Computed values

When Pt₅Rh₂Mo₂ (1 0 0) in No. 12 (8.2 Å film) is calculated with HSE06 hybrid DFT (remark: doubtful: the k-mesh, or the interpolation on it, may be too coarse), the density of states within about 0.2 eV of the Fermi level is 0.569 states/eV per atom.
We ran HSE06 hybrid DFT on PdRh₄Mg₅ in No. 123 and found that its density of states within about 0.2 eV of the Fermi level is 0.292 states/eV per atom.
We ran HSE06 hybrid DFT on Cu₃Au₅ (1 1 0) in No. 123 (4.0 Å film) and found that its density of states within about 0.2 eV of the Fermi level is 0.236 states/eV per atom.
We ran vdW-DF3-opt1 on the (100) surface of VCoNi2Si5 in Imm2 (7.6 Å film) and found that its density of states within about 0.2 eV of the Fermi level is 0.374 states/eV per atom.
When the (11-20) surface of Pt2Al3 in P-3m1 (4.2 Å film) is calculated with HSE06 hybrid DFT (remark: doubtful), the density of states within about 0.2 eV of the Fermi level is 0.315 states/eV per atom.
We ran DFT (PBEsol) on AlAg₄ (1 0 0) in No. 87 (9.5 Å film) (remark: doubtful) and found that its density of states within about 0.2 eV of the Fermi level is 0.315 states/eV per atom.
When the (10-10) surface of Mn3Ni in P63/mmc (4.3 Å film) is calculated with DFT-LDA, the density of states within about 0.2 eV of the Fermi level is 1.223 states/eV per atom.
When the (110) surface of Ta2WCu in P4/mmm (6.9 Å film) is calculated with r2SCAN+SOC, the density of states within about 0.2 eV of the Fermi level is 0.816 states/eV per atom.
We ran WC on Sn₂InTe₄ (1 1 0) in No. 122 (3.7 Å film) and found that its density of states within about 0.2 eV of the Fermi level is 0.689 states/eV per atom.
We ran DFT (PBEsol) on a (110)-cut slab of Au₅Y₄La (about 10 Å thick, with Ni for the outermost Au) (remark: doubtful) and found that its density of states within about 0.2 eV of the Fermi level is 0.697 states/eV per atom.
When a sheet of WReSe4 in Pmmn (2 layers) is calculated with r2SCAN meta-GGA, the density of states within about 0.2 eV of the Fermi level is 0.420 states/eV per atom.
We ran HSE06+D3(BJ) on a 2D sheet of VHfSe₄ in No. 11 (2 layers) (remark: doubtful: the cells may be in different spin or electronic states, so their differences needn't come from the stated change) and found that its density of states within about 0.2 eV of the Fermi level is 0.172 states/eV per atom, its spin polarisation near the Fermi level is 35.34 % and its largest spin moment on one atom is 1.563 μB.